Calculated properties

1. rhombohedral LaAlO3 (space group R-3c), In migration by the interstitial mechanism, path: the lowest for long-range travel within one plane, charge +1: r2SCAN (remark: rough, as the host's stress is far from linear; depends on the cell's size; a rival form or path lies close; not checked against measurements) volume of migration, defined as +∂Em/∂p 6.1 Å³, ∂Em/∂ε_biax in the (001) plane, tensile strain positive -255 meV/%, lowest (signed) strain coefficient of the migration energy among orientations, under uniaxial tension along [100] -318 meV/%, max. dE_m/dε over orientations (uniaxial stress ∥ [100], tensile ε > 0) 79 meV/%
2. (0001) face of beta-Si₃N₄ carrying 6.0 NH₂ sites and 6.0 NH sites per nm², band of the scissor of NH2 bonded to Si (2 modes per cell) at the reacting site after the step N-H* + RuCp2 → N-Ru(C5H5)* + CpH, slab model with a cell area of 1.5 nm²: PBEsol (remark: not checked against measurements; the product may have lower forms) infrared intensity I⊥ (per cell, field perpendicular to the surface plane) 8.9 km/mol
3. thermal ALD of Ni2Al3 on Al-terminated Ni2Al3(10-11) from NiCl2, then AlI3, then H2, doses: 10 Pa for 2 s then 100 Pa for 10 s then 100 Pa for 10 s, with 5 s purges: a mean-field microkinetic model on rev-vdW-DF2 (worse than guessing on published processes) (remark: this model missed its lab check; growth may be false or begin too cold, as the functionals may put it too far downhill; growth from the precursor alone may be false; by-products leave only because the model's crowding weakens their binding; unlimited, CVD-like growth from an endless supply of gas, off the film's composition, with solid NiCl2 favoured) net areal density of Al atoms added per cycle at 300 °C 0.00 atoms/nm², net areal density of Ni atoms added per cycle at 300 °C 1.1 atoms/nm²
4. silanol-terminated SiO₂ (α-cristobalite, (101) face) with 4.9 single ≡Si–OH sites per nm², Co atom (in C8H17CoN2; bonded to 2 N, and to 2 O of the surface) of the adsorbed product of the step O-H* + Co(iPr-amd)2 → O-Co(iPr-amd)* + HiPr-amd (iPr-amd = N,N'-diisopropylacetamidinato), adsorbed at an areal density of 0.61/nm²: PBEsol ΔSCF on r2SCAN+rVV10 geometries (remark: not checked against measurements; the product may have lower forms; less sure, as electrons probably drifted into a level that the hole pulls down; about the mean of a spin-split line; functionals disagree widely; less sure for a transition metal in a compound) core-level Co 2p3/2 binding-energy shift relative to Co bonded to 7 C in gaseous CoCp(CO)2 -0.81 eV
5. OH⁻-mediated Si–O bond scission in the SiO₂ model cluster Si(OH)₃-OSi(OH)₂F in water, 3 added explicit waters, c(etchant) = 1 mol/L, along the associative path: ωB97M-V/C-PCM//B3LYP-D4 (remark: this method missed its lab check) Gibbs free energy of activation ΔG‡ at 25 °C for the greatest climb from the reactants or any previously reached minimum 73.1 kJ mol⁻¹, per-bond log10 TST rate (rate in s⁻¹) for 1 M etchant at T = 25 °C 0.0
6. gallium nitride, magnesium–zinc defect pair (Mg_Ga–Zn_Ga), charge -1, spin 1/2, about C1 symmetry, nucleus: N with 3 Ga at 1.92 to 1.94 Å and 1 Zn at 2.01 Å, 3.15 Å from the atom with the most spin: HSE06 p contribution to the site's PAW-sphere spin magnetisation 0.092 electrons
7. amorphous hydrogenated silicon with 10 at.% hydrogen content (simulated as H₁₂Si₁₀₈), reaction Si-H + H2S → Si-SH + H2 of one molecule with one Si-H bond, single bond picked as typical, 1.49 Å, attacked Si with H/Si neighbour counts 1/3, leaving H with 1 Si neighbours: r2SCAN on r2SCAN+rVV10 geometries (remark: not checked against measurements; a learned potential made the glass; other bonds change too; some cells of the glass have a lower form) reactant complex energy with respect to the isolated molecule and the empty glass 1.80 eV
8. bilayer of PtSSe (Se-Pt-S from the bottom) on H-MoTe2 in AbA BcA stacking, stacking written from the bottom layer up, anion sites capitalized, lattice mismatch fully accommodated by strain: r2SCAN+rVV10 (remark: not checked against measurements) vertical distance between the nearest atomic planes of adjacent layers 3.320 Å, dipole potential step (upper vacuum relative to lower vacuum) -929.2 mV, interlayer shear frequency ωS in the rigid-layer model 15.6 cm⁻¹, LB mode frequency (rigid-layer approximation) 24.0 cm⁻¹, net electron gain of the top layer from the bottom layer 6.29 ×10¹² cm⁻²
9. Si vacancy near the Si₄O₅N₂/Si(001) interface, 3.3 Å on the Si side of interface 2, site bonded to 4 Si atoms: HSE06 (remark: one site in one model; the carrier is trapped on other atoms nearby; its rebonding leaves an atom further out short of a bond; a broken-symmetry spin state) highest Hirshfeld atomic spin density, on Si, q = 0 -0.51 μB
10. amorphous In-Ga-Zn oxide (In:Ga:Zn = 1:1:2), Zn atom (bonded to 4 O; 2.77 Å from the defect) at an O vacancy holding two H (charge +2; as one H on metal and a hydroxyl; the missing O was bonded to 1 Ga and 2 Zn; nearest metals Ga at 1.9 Å, Zn at 2.0 Å, Zn at 2.5 Å, Ga at 3.3 Å and Zn at 3.4 Å): HSE06 on r2SCAN geometries (remark: such values missed their lab check; a learned potential made the glass) ⁶⁷Zn quadrupolar coupling constant C_Q 29.9 MHz
11. a-InZnO (In:Zn = 2:1), O atom (bonded to 3 In; 3.79 Å from the defect) at interstitial H (charge -1; as H on metal; nearest metals Zn at 1.6 Å, Zn at 1.8 Å, Zn at 2.9 Å, In at 2.9 Å and In at 3.1 Å): r2SCAN (remark: not checked against measurements; a learned potential made the glass; usually not the lowest form at this charge; without the cell's charged background, about 0.2 eV higher per unit of positive charge; with the core hole its sign may differ) O 1s binding energy shift in the initial-state approximation, relative to the O mean in the pristine film -0.24 eV, defect-induced initial-state shift in the O 1s binding energy of the same atom 0.04 eV
12. the aqueous cleavage of the Ge-Ge bond of Ge(GeH3)(OH)2-GeH3 (a cluster model of germanium) by water, 1 further explicit water, in pure water, direct path with no adduct: r2SCAN-D4/SMD//B3LYP-D4 (remark: this method missed its lab check; ωB97M-V's barriers for Ge and SiGe are far above those from measured etch rates) Gibbs free energy of activation ΔG‡ at 25 °C for the greatest climb from the reactants or any previously reached minimum 146.0 kJ mol⁻¹, log10(k_Eyring/s⁻¹) per bond at 25 °C in pure water -12.8
13. one Sn adatom on TiN(111) fully covered with NH at the bulk-continuation N sites: r2SCAN+rVV10 (remark: this method missed its lab check on barriers; an idealized termination) hopping diffusion barrier E_hop along the lowest-barrier direction 0.585 eV
14. adsorbate-free Ni(111) surface, ordered monolayer of the phosphonic acid C18H39O3P (R-PO(OH)2 → RPO3H* + ½ H2, R = octadecyl), 3.21 × 10¹⁴ molecules/cm², 1 per cell: rev-vdW-DF2 (remark: this kind of calculation missed its lab check; such changes were mostly too negative) work function shift ΔΦ on coating -0.96 eV
15. MgO (space group Fm-3m), Li on Mg's site next to Ti on Mg's site, charge 0, spin 1/2, about Cs symmetry, nucleus: O with 1 Ti at 2.07 Å and 5 Mg at 2.12 to 2.20 Å, 2.07 Å from the atom with the most spin: HSE06 ¹⁷O principal hyperfine coupling constant (smallest in magnitude) 1.13 MHz, oxygen-17 hyperfine interaction tensor eigenvalue with the middle absolute value 1.86 MHz, principal component of A(¹⁷O) with the largest absolute value 2.00 MHz, core contribution to the ¹⁷O Fermi contact term -1.22 MHz
16. bare Cu(111) slab, surface Cu atom (bonded to 9 Cu, and to Al of the adsorbate; level with the adsorbate-free surface's top heavy atom; one of 2 alike) beside the adsorbed product of the step AlHMe2 → AlMe2* + H*, adsorbed at an areal density of 1.14/nm²: RPBE ΔSCF on r2SCAN+rVV10 geometries (remark: its lab check passed, but had no case like this; the product may have lower forms) Cu 2p3/2 core-level binding energy (CLBE, Fermi-level reference, aligned to one measured peak) 932.69 eV, Cu 2p3/2 chemical shift referenced to the substrate's own Cu 2p3/2 line -0.12 eV